First-principles data

Calculations on AuGaBi3 (space group Ima2) with r²SCAN+rVV10 yield a spectral width of the hyperbolic regime of 0.00 eV and a mean ε2 over 800–2500 nm (interband only, no Drude term) of 69.
With DFT (r2SCAN), we obtain for Ga<sub>2</sub>ZnMo (space group I4/mmm, no. 139) a spectral width of the hyperbolic regime of 0.00 eV and a mean ε2 over 800–2500 nm (interband only, no Drude term) of 7.9.
With DFT (r2SCAN), we obtain for Ni<sub>3</sub>Ca<sub>3</sub>Si<sub>2</sub> (space group Pnma, no. 62) a spectral width of the hyperbolic regime of 0.00 eV and a mean ε2 over 800–2500 nm (interband only, no Drude term) of 36.
With DFT (r2SCAN), we obtain for ScLaCa<sub>2</sub>S<sub>4</sub> (space group P2/m, no. 10) a spectral width of the hyperbolic regime of 0.00 eV and a mean ε2 over 800–2500 nm (interband only, no Drude term) of 3.5.
Calculations on In<sub>3</sub>Ir<sub>2</sub>Ti<sub>2</sub>Hf (space group Amm2, no. 38) with DFT (r2SCAN) yield a spectral width of the hyperbolic regime of 0.00 eV and a mean ε2 over 800–2500 nm (interband only, no Drude term) of 50.
Calculations on Ni<sub>2</sub>Zr<sub>3</sub>Sc (space group Pmc2<sub>1</sub>, no. 26) with DFT (r2SCAN) yield a spectral width of the hyperbolic regime of 0.00 eV and a mean ε2 over 800–2500 nm (interband only, no Drude term) of 44.
With DFT (r2SCAN), we obtain for Al<sub>8</sub>C<sub>3</sub>N<sub>4</sub> (space group R-3m, no. 166) a spectral width of the hyperbolic regime of 0.73 eV and a mean ε2 over 800–2500 nm (interband only, no Drude term) of 1.1.
Calculations on InRhGe (space group P-62m, no. 189) with DFT (r2SCAN) yield a spectral width of the hyperbolic regime of 0.00 eV and a mean ε2 over 800–2500 nm (interband only, no Drude term) of 52.
Calculations on CuPtYSi<sub>2</sub> (space group P4/nmm, no. 129) with DFT (r2SCAN) yield a spectral width of the hyperbolic regime of 0.00 eV and a mean ε2 over 800–2500 nm (interband only, no Drude term) of 23.
With DFT (r2SCAN), we obtain for La2Pt6GaSi (space group Pmmn) a spectral width of the hyperbolic regime of 0.00 eV and a mean ε2 over 800–2500 nm (interband only, no Drude term) of 35.
With DFT (r2SCAN), we obtain for MgCuIn2 (space group Cmcm) a spectral width of the hyperbolic regime of 0.00 eV and a mean ε2 over 800–2500 nm (interband only, no Drude term) of 46.
Calculations on GaAgIrLa<sub>2</sub> (space group P2<sub>1</sub>/m, no. 11) with DFT (r2SCAN) yield a spectral width of the hyperbolic regime of 0.00 eV and a mean ε2 over 800–2500 nm (interband only, no Drude term) of 41.
With DFT (r2SCAN), we obtain for AlAu<sub>4</sub>Mg<sub>3</sub> (space group P4/mmm, no. 123) a spectral width of the hyperbolic regime of 0.00 eV and a mean ε2 over 800–2500 nm (interband only, no Drude term) of 32.
With DFT (r2SCAN), we obtain for PtRh<sub>8</sub>La<sub>3</sub> (space group R-3m, no. 166) a spectral width of the hyperbolic regime of 0.00 eV and a mean ε2 over 800–2500 nm (interband only, no Drude term) of 50.
Calculations on PtPd<sub>3</sub>As<sub>2</sub> (space group Cmc2<sub>1</sub>, no. 36) with DFT (r2SCAN) yield a spectral width of the hyperbolic regime of 0.00 eV and a mean ε2 over 800–2500 nm (interband only, no Drude term) of 49.
With DFT (r2SCAN), we obtain for AuPd<sub>2</sub>Ca<sub>3</sub> (space group Cmmm, no. 65) a spectral width of the hyperbolic regime of 0.00 eV and a mean ε2 over 800–2500 nm (interband only, no Drude term) of 32.
With DFT (r2SCAN), we obtain for PtCoNb<sub>2</sub> (space group P4/mmm, no. 123) a spectral width of the hyperbolic regime of 0.00 eV and a mean ε2 over 800–2500 nm (interband only, no Drude term) of 45.
With DFT (r2SCAN), we obtain for Ga<sub>5</sub>MgCa<sub>6</sub> (space group Cmmm, no. 65) a spectral width of the hyperbolic regime of 0.00 eV and a mean ε2 over 800–2500 nm (interband only, no Drude term) of 19.
With DFT (r2SCAN), we obtain for Cu<sub>2</sub>YLa<sub>3</sub> (space group Pmc2<sub>1</sub>, no. 26) a spectral width of the hyperbolic regime of 0.00 eV and a mean ε2 over 800–2500 nm (interband only, no Drude term) of 42.
With DFT (r2SCAN), we obtain for AlMg<sub>6</sub>Ca (space group Amm2, no. 38) a spectral width of the hyperbolic regime of 0.00 eV and a mean ε2 over 800–2500 nm (interband only, no Drude term) of 75.
With DFT (r2SCAN), we obtain for In<sub>5</sub>Zn<sub>2</sub>Mg<sub>4</sub> (space group P2/m, no. 10) a spectral width of the hyperbolic regime of 0.00 eV and a mean ε2 over 800–2500 nm (interband only, no Drude term) of 76.
With DFT (r2SCAN), we obtain for Zr<sub>3</sub>C<sub>2</sub>Bi (space group P6<sub>3</sub>/mmc, no. 194) a spectral width of the hyperbolic regime of 0.00 eV and a mean ε2 over 800–2500 nm (interband only, no Drude term) of 31.
Calculations on AlGaAu<sub>2</sub>La (space group P4/nmm, no. 129) with DFT (r2SCAN) yield a spectral width of the hyperbolic regime of 0.00 eV and a mean ε2 over 800–2500 nm (interband only, no Drude term) of 28.
With DFT (r2SCAN), we obtain for AlPt<sub>2</sub>La<sub>2</sub> (space group C2/c, no. 15) a spectral width of the hyperbolic regime of 0.00 eV and a mean ε2 over 800–2500 nm (interband only, no Drude term) of 46.